Simulation summary

## MgNiSi(010) slab (#62), 7.9 Å slab
TM results
density of states within about 0.2 eV of the Fermi energy: 0.442 states/eV per atom

## Ru<sub>3</sub>Sn<sub>7</sub> (#229), cadmium dopant on a tin site (CdSn) (4-fold site), 1 of 28 replaced
DFT (r2SCAN) results
remark: doubtful
substitution energy: 0.75 eV